Simulation summary

| compound | space group | theory | density [g cm⁻³] | formation energy with respect to competing phases [meV atom⁻¹] | cohesive energy [eV per atom] |
|---|---|---|---|---|---|
| Ga2ZnGeN4 | I-42m, #121 | DFT (r2SCAN) | 6.07 | 6 | 4.23 |